SnTeSe4 (C2/m), holes / r2SCAN + spin-orbit coupling (remark: The undoped crystal's own electrons and holes change the coefficient by 10 μV/K or more up to 10¹⁸ per cm³ at 300 K, up to 10¹⁹ at 600 K and up to 10²⁰ at 900 K, and the second set's often at heavier doping and lower temperature too. Those values, of which some even have their sign reversed, hang on the gap, and on giving electrons and holes the same relaxation time. r2SCAN usually makes a gap too narrow. HSE06 gives these bands a gap of 0.47 eV) / highest power factor over relaxation time (300 K) 13 ×10¹⁰ W/(m K² s) / highest power factor over relaxation time (600 K) 36 ×10¹⁰ W/(m K² s) / highest power factor over relaxation time (900 K) 57 ×10¹⁰ W/(m K² s)
MnP2F12 (P-1) / r2SCAN+U+rVV10 (remark: without LO-TO splitting) / highest zone-center phonon frequency 938 cm⁻¹